Calculated properties

compound	space group	case	theory	result
BaSi	Pnma	neutral Si vacancy, 32-atom cell	r2SCAN+SOC	density of electronic states g(E) within roughly 0.4 eV on either side of the Fermi level 0.396 states/eV per atom
AgPt₅	Cmmm	(010) surface plane, 11.8 Å film	DFT-r2SCAN	density of electronic states g(E) within roughly 0.2 eV on either side of the Fermi level 1.103 states/eV per atom
ordered Hf₀.₇₅Ti₀.₂₅C	C2/m	-	DFT-r2SCAN	density of electronic states g(E) within roughly 0.4 eV on either side of the Fermi level 0.133 states/eV per atom
CdGeLi₂O₄	Pmn2₁	-	DFT-r2SCAN	strong-absorption edge at α = 10 × 10⁴ cm⁻¹ 4.200 eV; R(589 nm) 9.167 %; n(589 nm) 1.869; absorption index k at 589 nm 0.000; n(193 nm) 1.640; absorption index k at 193 nm 0.563